Computed values

r2SCAN run on 4H-SiC (space group P63mc), neutral C vacancy (site 1 of 2), 72-atom cell (remark: doubtful) finished: total spin magnetic moment of the cell = 2 μB
PBE run on AlCuN4Si2 (space group I-4, tetragonal), substitutional Zn on the Al site, 1 out of 4 (remark: doubtful) finished: total spin magnetic moment of the cell = 0.992 μB
LDA run on t-zirconium dioxide, substitutional P on the O site, 1 out of 16 finished: total spin magnetic moment of the cell = 0.998 μB, highest spin magnetic moment among all atomic sites = 0.264 μB
PBE run on zinc metasilicate (space group R32, rhombohedral), substitutional Ga on the Si site, with 12.5% gallium (remark: doubtful) finished: total spin magnetic moment of the cell = 0.218 μB, highest spin magnetic moment among all atomic sites = 0.019 μB
RPBE run on FLuS (space group R-3m, rhombohedral), substitutional Zr on the Lu site (next to 6 S), with 12.5% zirconium (remark: doubtful: the moment doesn't fit the electron count, so bands are partly filled on this k-mesh) finished: total spin magnetic moment of the cell = 0.780 μB, highest spin magnetic moment among all atomic sites = 0.323 μB
PBEsol run on Al2TaVO8 (aluminum tantalum vanadium oxide) (space group Cm, monoclinic), neutral vacancy on the Al sublattice (site 1 of 2), 36-atom simulation cell (remark: doubtful) finished: total spin magnetic moment of the cell = 1 μB
PBEsol run on AsCa2H (space group P4/mmm, tetragonal), neutral As self-interstitial, 32-atom simulation cell (remark: doubtful: the moment doesn't fit the electron count, so bands are partly filled on this k-mesh) finished: total spin magnetic moment of the cell = 0.609 μB, highest spin magnetic moment among all atomic sites = 0.094 μB
r2SCAN run on ordered W0.5Mo0.5O3 (space group P4/n, tetragonal), neutral vacancy on the Mo sublattice, 32-atom simulation cell finished: total spin magnetic moment of the cell = 6 μB